DFT results

Calculations on a Pca2_1 Hf₀.₅Zr₀.₅O₂ (111) slab in vacuum (5 cation layers) (spontaneous polarization along c, Hf and Zr on alternating atomic planes, 1 F⁻ per 45 Å² added at the positive surface with an equal number of O exchanged for F at the negative one) with r2SCAN+rVV10 (remark: not checked against measurements) yield an average bond length of 2-fold coordinated F at the negative polar surface of 2.17 Å, a mean Bader charge qB of fluorine with 2 cation neighbours at the negatively polarised face of -0.78 e, an average bond length of 2-fold coordinated O at the negative polar surface of 1.99 Å, a mean Bader charge qB of oxygen with 2 cation neighbours at the negatively polarised face of -1.26 e, an average bond length of 3-fold coordinated O at the negative polar surface of 2.15 Å and a mean Bader charge qB of oxygen with 3 cation neighbours at the negatively polarised face of -1.33 e.
With r2SCAN+rVV10, we obtain for a Pca2_1 HfO₂ (010) slab in vacuum (8 cation layers) (top and bottom surfaces each losing 2 O per 26 Å² cell and gaining 2 F per O lost, polar direction c) (remark: not checked against measurements) a mean cation–F bond length for 2-coordinate F at the surface of 2.12 Å, an average q_Bader of surface F bound to 2 cations of -0.74 e, a mean cation–O bond length for 4-coordinate O at the surface of 2.19 Å and an average q_Bader of surface O bound to 4 cations of -1.33 e.
With r2SCAN+rVV10, we obtain for a Pca2_1 ZrO₂ (111) slab in vacuum (5 cation layers) (top and bottom surfaces each losing 4 O per 46 Å² cell and gaining 2 F per O lost, polar direction c) (remark: not checked against measurements) a mean bond length of F bound to 2 cations (inside the film) of 2.22 Å and a mean Bader charge of F bound to 2 cations (inside the film) of -0.79 e.
With r2SCAN+rVV10, we obtain for a free-standing (01-11) film of 6 cation layers cut from hexagonal (P-3m1) La2O3 (indexed on a 3.9 × 3.9 × 6.1 Å cell, 2×1 cell, with 1 × (O replaced by 2 F) on each face per 55 Å² cell) (remark: not checked against measurements) a mean cation–F bond length for 2-coordinate F at the surface of 2.38 Å, an average q_Bader of surface F bound to 2 cations of -0.81 e, a mean cation–F bond length for 3-coordinate F at the surface of 2.54 Å, an average q_Bader of surface F bound to 3 cations of -0.84 e, a mean cation–O bond length for 3-coordinate O at the surface of 2.38 Å and an average q_Bader of surface O bound to 3 cations of -1.37 e.